DFT results

| crystal | symmetry | system | functional | result |
|---|---|---|---|---|
| In4AsP3 | P-43m | F substituting for P (F(P)), an ordered alloy | HSE06 hybrid DFT | distance between F and its nearest neighbor In in the +2 charge state 2.25 angstrom; F off-site displacement, q = +2 0.70 angstrom; distance between F and its nearest neighbor In in the 0 charge state 2.21 angstrom; F off-site displacement, q = 0 1.15 angstrom |
| bixbyite indium(III) oxide | - | F substituting for O (F(O)) | DD-RSH-CAM | distance between F and its nearest neighbor In in the +1 charge state 2.23 angstrom; F off-site displacement, q = +1 0.10 angstrom |